Simulation summary

According to r2SCAN, Hf<sub>2</sub>Ti<sub>3</sub>Sb<sub>2</sub> (space group C2/m) has an electrons per atom (filled shells, Sb 5p) of 3.7 and a band centre from the Fermi level (filled shells, Sb 5p) of -3.83 eV. According to r2SCAN, Ti6In2Ge (space group P-62m) has an electrons per atom (filled shells, Ge 4s) of 1.4, a band centre from the Fermi level (filled shells, Ge 4s) of -9.34 eV, an electrons per atom (filled shells, Ge 4p) of 3.3 and a band centre from the Fermi level (filled shells, Ge 4p) of -3.21 eV. At the r2SCAN level, Ba<sub>4</sub>Ti<sub>11</sub>O<sub>26</sub> (space group P1) shows an electrons per atom (filled shells, Ba 5p) of 5.9, a band centre from the valence band top (filled shells, Ba 5p) of -10.18 eV, an electrons per atom (filled shells, Ti 3d) of 2.0, a band centre from the valence band top (filled shells, Ti 3d) of -2.89 eV, an electrons per atom (filled shells, O 2p) of 4.9 and a band centre from the valence band top (filled shells, O 2p) of -2.07 eV. According to r2SCAN, open-framework silicon (Si24) has an electrons per atom (filled shells, Si 3p) of 2.8 and a band centre from the valence band top (filled shells, Si 3p) of -3.71 eV. At the r2SCAN level, CsYCr<sub>2</sub>O<sub>8</sub> (space group P-3m1) shows an electrons per atom (filled shells, O 2p) of 4.7 and a band centre from the valence band top (filled shells, O 2p) of -1.87 eV. At the r2SCAN level, CsReCl<sub>2</sub>F<sub>6</sub> (space group P2<sub>1</sub>/c) shows an electrons per atom (filled shells, F 2p) of 5.5 and a band centre from the valence band top (filled shells, F 2p) of -5.06 eV. According to r²SCAN+rVV10, Tl<sub>2</sub>YUSe<sub>4</sub> (space group P2/m) has an electrons per atom (filled shells, Tl 6s) of 1.9, a band centre from the valence band top (filled shells, Tl 6s) of -5.88 eV, an electrons per atom (filled shells, Tl 6p) of 0.9, an electrons per atom (filled shells, Y 4d) of 1.8, an electrons per atom (filled shells, U 6d) of 2.0 and an electrons per atom (filled shells, U 5f) of 3.1. At the r2SCAN level, ScHfNi<sub>2</sub>Al<sub>4</sub> (space group Amm2) shows an electrons per atom (filled shells, Sc 3d) of 1.9, a band centre from the Fermi level (filled shells, Sc 3d) of -2.06 eV, an electrons per atom (filled shells, Hf 5d) of 3.1, a band centre from the Fermi level (filled shells, Hf 5d) of -2.40 eV, an electrons per atom (filled shells, Ni 3d) of 8.9 and a band centre from the Fermi level (filled shells, Ni 3d) of -2.47 eV. According to r2SCAN, Ba4LaSn3O12 (space group Im-3m) has an electrons per atom (filled shells, Ba 5p) of 5.9, a band centre from the Fermi level (filled shells, Ba 5p) of -10.76 eV, an electrons per atom (filled shells, La 5d) of 1.4, a band centre from the Fermi level (filled shells, La 5d) of -2.47 eV, an electrons per atom (filled shells, La 4f) of 0.3 and a band centre from the Fermi level (filled shells, La 4f) of -1.39 eV. At the r2SCAN level, MgCu<sub>5</sub>In<sub>2</sub> (space group P4/mmm) shows an electrons per atom (filled shells, Cu 3d) of 9.8, a band centre from the Fermi level (filled shells, Cu 3d) of -3.31 eV, an electrons per atom (filled shells, In 5s) of 1.4, a band centre from the Fermi level (filled shells, In 5s) of -6.53 eV, an electrons per atom (filled shells, In 5p) of 3.1 and a band centre from the Fermi level (filled shells, In 5p) of -3.47 eV. According to r2SCAN, AgZn<sub>15</sub> (space group P-6m2) has an electrons per atom (filled shells, Ag 4d) of 9.8, a band centre from the Fermi level (filled shells, Ag 4d) of -5.95 eV, an electrons per atom (filled shells, Zn 3d) of 10 and a band centre from the Fermi level (filled shells, Zn 3d) of -8.14 eV. According to r²SCAN+rVV10, C14H10CdO6 (space group P2/c) has an electrons per atom (filled shells, Cd 4d) of 10, a band centre from the valence band top (filled shells, Cd 4d) of -6.67 eV, an electrons per atom (filled shells, H 1s) of 0.6, a band centre from the valence band top (filled shells, H 1s) of -6.01 eV, an electrons per atom (filled shells, C 2p) of 2.7 and a band centre from the valence band top (filled shells, C 2p) of -4.91 eV. At the r²SCAN+U level, cyanochroite (K<sub>2</sub>Cu(SO<sub>4</sub>)<sub>2</sub>·6H<sub>2</sub>O) shows an electrons per atom (filled shells, S 3p) of 1.2, a band centre from the valence band top (filled shells, S 3p) of -5.95 eV, an electrons per atom (filled shells, O 2p) of 5.0 and a band centre from the valence band top (filled shells, O 2p) of -3.33 eV. According to r²SCAN+rVV10, lead zirconate (PbZrO<sub>3</sub>) (space group R-3) has an electrons per atom (filled shells, Pb 6s) of 1.8, a band centre from the valence band top (filled shells, Pb 6s) of -5.79 eV, an electrons per atom (filled shells, Pb 6p) of 1.0, a band centre from the valence band top (filled shells, Pb 6p) of -3.12 eV, an electrons per atom (filled shells, Zr 4d) of 1.8 and a band centre from the valence band top (filled shells, Zr 4d) of -3.43 eV. According to r2SCAN, K<sub>3</sub>(BF<sub>4</sub>)F<sub>2</sub> (space group Cmc2<sub>1</sub>) has an electrons per atom (filled shells, K 3p) of 6.0, a band centre from the valence band top (filled shells, K 3p) of -10.30 eV, an electrons per atom (filled shells, B 2p) of 0.8, a band centre from the valence band top (filled shells, B 2p) of -5.97 eV, an electrons per atom (filled shells, F 2p) of 5.7 and a band centre from the valence band top (filled shells, F 2p) of -2.46 eV. According to r²SCAN+rVV10, LiCaBrCl<sub>2</sub> (space group P2<sub>1</sub>/m) has an electrons per atom (filled shells, Br 4p) of 5.7, a band centre from the valence band top (filled shells, Br 4p) of -1.07 eV, an electrons per atom (filled shells, Cl 3p) of 5.8 and a band centre from the valence band top (filled shells, Cl 3p) of -1.46 eV.